Calculated properties

Calculations on BaCuGe2 [R-3m] with TM yield a D(E) averaged from about 0.2 eV below to about 0.2 eV above EF of 0.350 states/eV per atom and a Fermi-surface average of vF of 6.384 10⁵ m/s.

With OFR2, we obtain for Cu3AgPb2Te6 [P1] (under uniaxial strain of +3% in the [001] direction) a D(E) averaged from about 0.4 eV below to about 0.4 eV above EF of 0.565 states/eV per atom.

With revTPSS, we obtain for Na3TeF [Pm-3m] ((001) plane strained biaxially by +0.5%) (remark: doubtful) an orientationally averaged effective hole mass (harmonic average) of 0.799 m₀.

With PET-OMat-S (machine-learned potential), we obtain for Sc4AgZn2In [R-3m] a volume per atom of 20 Å^3/atom.

Calculations on Se2S [P2_1] with MN15-L yield an orientationally averaged effective hole mass (harmonic average) of 1.118 m₀.

With GGA-PBEsol, we obtain for Cs2SnF6 [Fm-3m] (in the Cs2GeF6 lattice) a theoretical lowest direct bandgap of 5.740 eV.

Calculations on CrGeO3 [Pmma] (spin-unpolarized) with rVV10 yield a theoretical VBM–CBM gap of 0.0 eV.

With SevenNet-0 (machine-learned potential), we obtain for Pd6InGe [Fmmm] a volume per atom of 16 Å^3/atom.

With r²SCAN, we obtain for LaRuPtSi2 [P4/nmm] a volume per atom of 18 Å^3/atom.

With SevenNet-0 (machine-learned potential), we obtain for Mg2ZrTiO6 [P4/mmm] a lowest q = 0 optical phonon frequency ν_opt (minus sign if imaginary) of -282.1 1/cm.

Calculations on TiRh4Zn2Ge [I4mm] with vdW-DF-cx (remark: doubtful: it includes the strain energy of another functional's geometry) yield a ΔEf of -0.7 eV per atom.

With GGA-PBEsol, we obtain for YC12 [Fm-3m] a D(E) averaged from about 0.4 eV below to about 0.4 eV above EF of 0.296 states/eV per atom.

Calculations on CaTiBr5 [C2/c] with vdW-DF2 (remark: doubtful: it includes the strain energy of another functional's geometry) yield a ΔEf of -2.0 eV per atom.

With r²SCAN, we obtain for Ir3CuAl6 [P3m1] an a of 4.164 angstrom, a c lattice constant of 10.25 angstrom, a ρ of 8.655 g/cm3, an average nearest-neighbour interatomic distance of 2.490 angstrom, a shortest Al nearest-neighbour distance of 2.435 angstrom and a distance from Al to its farthest first-shell neighbor of 3.161 angstrom.

With PET-OMAD-S (machine-learned potential), we obtain for GaIn3P2Sb2 [Amm2] a B0 of 53 GPa.

With PET-OMAD-S (machine-learned potential), we obtain for TiMoCN [R3m] a ΔEf of -0.9 eV per atom.

With GGA-PBEsol, we obtain for RuFeCo4 [Pmmm] a ΔEf of 0.1 eV per atom.

Calculations on Mn5C3 [I4/mcm] with MACE-MPA-0 (machine-learned potential) (remark: doubtful: it relaxed to a cell whose proportions differ from the given one's by over 8%) yield a volume per atom of 8 Å^3/atom.

With MACE-MPA-0 (machine-learned potential), we obtain for Ca3NdPd4 [P4/mmm] a B0 of 58 GPa.

With GFN1-xTB (tight binding), we obtain for GeSi4C5 [Cm] a B0 of 197 GPa.

Calculations on ZnPb2SnTe4 [P2/m] with MACE-MPA-0 (machine-learned potential) yield a lowest q = 0 optical phonon frequency ν_opt (minus sign if imaginary) of -48.58 1/cm.

Calculations on Cu4Co8Sn3Si [R-3m] with r²SCAN (remark: doubtful) yield a volume per atom of 12 Å^3/atom.

Calculations on SrCuSeF [P4/nmm] (+0.75% biaxial strain in the (001) plane) with HSE yield an E_onset (α = 10 μm⁻¹) of 3.498 eV, a spectral reflectance at 589 nm of 17.28 %, a refractive index n (λ = 589 nm) of 2.423, a k at 589 nm of 0.000, a refractive index n (λ = 193 nm) of 2.066 and a k at 193 nm of 1.204.

Calculations on Cd2HgMg2S4Se [C2] (C2 site ordering, fraction of unlike pairs = 50%) with r²SCAN yield a ρ of 5.609 g/cm3, an average nearest-neighbour interatomic distance of 2.652 angstrom, an a of 6.688 angstrom, a cell length b of 19.23 angstrom, a c lattice constant of 6.686 angstrom and a β angle of the conventional unit cell of 110.2 °.